Simulation summary

According to r2SCAN+D3(BJ), Ca2TeCl2 (No. 164) has a ΔE_f of -2.42 eV/atom.
According to PBEsol, BaLa5S8 (I-4) has a ΔE_f of -2.25 eV/atom.
According to BLYP, Fe5Ga (No. 123) (remark: doubtful: it includes the strain energy of another functional's geometry) has a ΔE_f of 0.09 eV/atom.
At the PBEsol level, ScAg2O4 (No. 88) shows a ΔE_f of -1.30 eV/atom.
According to rVV10, Zr4Ta4TeSe3 (No. 107) has a ΔE_f of -0.67 eV/atom.
At the SCAN+rVV10 level, TiPdPb (No. 216) shows a ΔE_f of -0.50 eV/atom.
At the mBEEF level, HfW2N3 (No. 11) shows a ΔE_f of -0.51 eV/atom.
According to LDA, W2Cr3N5 (No. 187) (remark: doubtful: it includes the strain energy of another functional's geometry) has a ΔE_f of -0.96 eV/atom.
According to MACE-MPA-0 (machine-learned potential), FeNi4Cd3 (No. 123) has a ΔE_f of 0.05 eV/atom.
According to PET-OMAD-S+D3(BJ) (machine-learned potential), Cs2TlRhCl6 (No. 225) has a ΔE_f of -1.41 eV/atom.
According to HSE06, WPd4 (No. 166) has a ΔE_f of -0.03 eV/atom.
According to PET-OMat-S (machine-learned potential), Co5Cu (P2/m) has a ΔE_f of 0.08 eV/atom.
At the optB88-vdW level, CdAlCl5 (No. 71) shows a ΔE_f of -1.44 eV/atom.
According to PET-OMat-S (machine-learned potential), Ba2Mg4AlSn3 (P-4m2) has a ΔE_f of -0.41 eV/atom.
At the HSE06 level, Mg3MnO4 (No. 65) shows a ΔE_f of -2.55 eV/atom.
According to r2SCAN+SOC, LaGa3 (I4/mmm) (remark: doubtful: it includes the strain energy of another functional's geometry) has a ΔE_f of -0.49 eV/atom.
According to SOGGA11, Ti4CoAl3 (No. 8) (remark: doubtful: it includes the strain energy of another functional's geometry) has a ΔE_f of -0.23 eV/atom.
At the HSE06 level, BaAuCu2 (No. 166) shows a ΔE_f of -0.25 eV/atom.
At the MACE-MPA-0 (machine-learned potential) level, MoCu2 (I4/mmm) shows a ΔE_f of 0.17 eV/atom.
According to PBEsol, Na3CrI6 (No. 163) has a ΔE_f of -1.05 eV/atom.
According to PET-OMat-S (machine-learned potential), CsErS2 (No. 194) (remark: not the ground state) has a ΔE_f of -1.84 eV/atom.
At the PBEsol level, Zn8S5Se2Te (P3m1) shows a ΔE_f of -0.69 eV/atom.
According to MACE-MPA-0 (machine-learned potential), Rb2CdGeO4 (No. 82) has a ΔE_f of -1.70 eV/atom.
According to WC, Cs2AuRhF6 (No. 225) has a ΔE_f of -2.05 eV/atom.